DFT results

compound; symmetry; theory; result
ordered Sn₀.₅Ge₀.₂₅Si₀.₂₅; R3m, No. 160; PET-MAD-S 1.6 (machine-learned potential); "elastic constant C44 22.42 GPa; Poisson's ratio (Hill) 0.298; Vickers hardness HV from an empirical formula 3.504 GPa; polycrystalline P-wave velocity 4.027 km/s; transverse elastic wave velocity in the polycrystal 2.158 km/s; Debye characteristic temperature from elastic data 235.8 K"
K₂AgF₄ (potassium tetrafluoroargentate(II)); I4/mmm, No. 139; PET-MAD-S 1.6 (machine-learned potential); "elastic constant C44 15.01 GPa; Poisson's ratio (Hill) 0.344; polycrystalline P-wave velocity 4.302 km/s; transverse elastic wave velocity in the polycrystal 2.099 km/s; Debye characteristic temperature from elastic data 270.4 K"